{"formula": "La3As2S", "sg": "#71", "case": "(100) surface plane, thickness t = 8.5 Å", "xc": "PET-OMat-S (machine-learned potential)", "surface energy σ [J m-2]": 1.04}
{"formula": "Rb2PdF6", "sg": "#225", "xc": "hybrid DFT (HSE06)", "calculated E_gap [eV]": 4.78}
{"formula": "Pb2FeBiO6", "sg": "#12", "xc": "r2SCAN+rVV10", "remark": "not the ground state", "near-Fermi-level density of states (DOS, window half-width ≈ 0.2 eV) [states/eV per atom]": 0.027, "spin polarisation in the vicinity of the Fermi level [%]": 40.99, "maximum atom-resolved spin moment [μB]": 2.569}
{"formula": "HfSnSSe3", "sg": "#156", "case": "neutral antisite sulfur on the selenium sublattice (site 1 of 6), 36-atom supercell, referenced to the pure elements", "xc": "rev-vdW-DF2", "remark": "doubtful: it includes the strain energy of another functional's geometry", "energy of formation [eV]": -0.32}
{"formula": "Zr6GaBi2", "sg": "#189", "case": "neutral antisite zirconium on the bismuth sublattice, 27-atom supercell, referenced to the pure elements", "xc": "r2SCAN+SOC", "remark": "doubtful: it includes the strain energy of another functional's geometry", "energy of formation [eV]": 3.10}
{"formula": "Cu2ZnSnSSe3", "sg": "#1", "case": "indium on the tin site, sublattice concentration 1/4", "xc": "r2SCAN+rVV10", "substitution energy [eV]": -0.51}
{"formula": "Hf4Te3Se", "sg": "#5", "xc": "DFT-PBEsol", "excess enthalpy over a mechanical mixture of I41md HfSe and I41md HfTe [meV atom⁻¹]": 37.84}
{"formula": "MgTi2C", "sg": "#160", "case": "(11-20) surface plane, thickness t = 4.6 Å", "xc": "DFT-PBEsol", "near-Fermi-level density of states (DOS, window half-width ≈ 0.2 eV) [states/eV per atom]": 1.053}
{"formula": "TiVRhGa", "sg": "#216", "case": "(110) surface plane, thickness t = 10.8 Å", "xc": "hybrid DFT (HSE06)", "remark": "doubtful: this k-mesh is coarse for a metal", "WF [eV]": 4.42}
{"formula": "W3Se2Te4", "sg": "#187", "case": "iodine on the selenium site, sublattice concentration 1/8", "xc": "hybrid DFT (HSE06)", "remark": "doubtful: it includes the strain energy of another functional's geometry", "substitution energy [eV]": 2.04}
{"formula": "RhBiS", "sg": "P213", "xc": "PBEsol+DMFT", "largest local d moment surviving at long times in the paramagnet [μB]": 0.044, "max. instantaneous d moment [μB]": 1.167}
{"formula": "Y3BiO7", "sg": "#2", "case": "hafnium on the bismuth site (site 2 of 2), sublattice concentration 1/4", "xc": "hybrid DFT (HSE06)", "a [Å]": 6.456, "cell parameter along the b axis [Å]": 6.489, "cell parameter along the c axis [Å]": 7.598, "mean dopant–neighbour distance over the 6 closest atoms [Å]": 2.087, "ΔV_atom/V_atom [%]": -0.716}
{"formula": "In2HfCl2Br4", "sg": "C2/m", "case": "(001) surface, 11.9 Å film", "xc": "hybrid DFT (HSE06)", "calculated smallest valence-to-conduction band gap at the same k-point [eV]": 3.917}
{"formula": "Cs4SrCaMg2Bi4", "sg": "I-42m", "xc": "HSEsol", "remark": "doubtful: it includes the strain energy of another functional's geometry", "excess enthalpy over a mechanical mixture of P-4m2 Cs2SrMgBi2 and P-4m2 Cs2CaMgBi2 [meV atom⁻¹]": 0.728}
{"formula": "MgCd3Te4", "sg": "#215", "xc": "PBEsol+D3(BJ)", "harmonic mean of the directional hole effective masses [mₑ]": 0.225, "isotropic shear modulus μ (Hill approximation) [GPa]": 12.00, "Young's modulus (Voigt–Reuss–Hill average) [GPa]": 32.99, "elastic stiffness constant C11 [GPa]": 53.38, "elastic stiffness constant C12 [GPa]": 39.18, "elastic stiffness constant C44 [GPa]": 17.05}
{"formula": "In7NP3As3", "sg": "#44", "case": "neutral antisite arsenic on the phosphorus sublattice (site 1 of 3), 28-atom supercell", "xc": "DFT-PBEsol", "average outward movement of the atoms coordinating the defect site [Å]": 0.060, "max. displacement of host atoms [Å]": 0.063}
{"formula": "BaAg2Al2", "sg": "#139", "xc": "DFT (r2SCAN)", "formation energy from the elements [eV atom⁻¹]": -0.22}
{"formula": "MgV2O4", "sg": "#74", "case": "silver on the magnesium site, sublattice concentration 1/4", "xc": "BEEF-vdW", "near-Fermi-level density of states (DOS, window half-width ≈ 0.4 eV) [states/eV per atom]": 0.425, "spin polarisation in the vicinity of the Fermi level [%]": 97.80, "total spin magnetic moment of the cell [μB]": 15, "maximum atom-resolved spin moment [μB]": 2.033}
{"formula": "CaCu2Al", "case": "(11-20) film, about 10 Å thick", "xc": "HSEsol", "near-Fermi-level density of states (DOS, window half-width ≈ 0.2 eV) [states/eV per atom]": 0.422}
{"formula": "NbPdZn2", "sg": "#123", "xc": "PET-MAD-S 1.6 (machine-learned potential)", "remark": "without LO-TO splitting", "highest optical phonon frequency at Γ [cm⁻¹]": 221}
{"formula": "Hf2N2Se", "sg": "#194", "case": "germanium on the nitrogen site, sublattice concentration 1/16", "xc": "rev-vdW-DF2", "total spin magnetic moment of the cell [μB]": 0.900, "maximum atom-resolved spin moment [μB]": 0.159}
{"formula": "MgYPd", "sg": "#62", "case": "(001) surface plane, thickness t = 12.8 Å", "xc": "DFT (r2SCAN)", "surface energy σ [J m-2]": 1.23}
{"formula": "YNbN2", "sg": "#194", "case": "(11-20) surface plane, thickness t = 4.7 Å", "xc": "DFT-PBEsol", "WF [eV]": 3.06}
{"formula": "ilmenite-type CoMnO3", "case": "vanadium on the manganese site, sublattice concentration 1/8", "xc": "DFT (r2SCAN)", "total spin magnetic moment of the cell [μB]": 2, "maximum atom-resolved spin moment [μB]": 2.620}
{"formula": "FeWO4Cl", "sg": "#129", "case": "neutral tungsten monovacancy, 28-atom supercell, referenced to the pure elements", "xc": "rVV10", "remark": "not the ground state", "energy of formation [eV]": 11.22}
{"formula": "Zr4PtCu", "sg": "#123", "case": "neutral antisite platinum on the zirconium sublattice (14-fold site), 24-atom supercell", "xc": "DFT-PBEsol", "near-Fermi-level density of states (DOS, window half-width ≈ 0.4 eV) [states/eV per atom]": 0.864}
{"formula": "Ca3Ag3Ga", "sg": "P-1", "case": "Hg substituting for Ga, 1 in 4", "xc": "DFT (LDA)", "remark": "doubtful: it includes the strain energy of another functional's geometry", "substitution energy [eV]": -0.07}
{"formula": "Sr4SnPbS6", "sg": "#5", "xc": "BLYP", "remark": "doubtful", "average electron effective mass [mₑ]": 0.72}
{"formula": "SnHgS2", "sg": "#164", "case": "(11-20) surface plane, thickness t = 3.6 Å", "xc": "rev-vdW-DF2", "calculated smallest valence-to-conduction band gap at the same k-point [eV]": 1.228}
{"formula": "LaSc2Al3", "sg": "P4/mmm", "case": "(110) surface, 9.8 Å film", "xc": "MACE-MPA-0 (machine-learned potential)", "surface energy σ [J m-2]": 1.03}
{"formula": "double perovskite Ba2ZnWO6", "case": "neutral oxygen monovacancy, 30-atom supercell", "xc": "DFT (r2SCAN)", "calculated largest energy gap near the Fermi level [eV]": 1.359, "calculated energy gap between occupied and unoccupied states [eV]": 1.061}
{"formula": "ZrPbO4", "sg": "#88", "xc": "SOGGA", "harmonic mean of the directional hole effective masses [mₑ]": 2.515}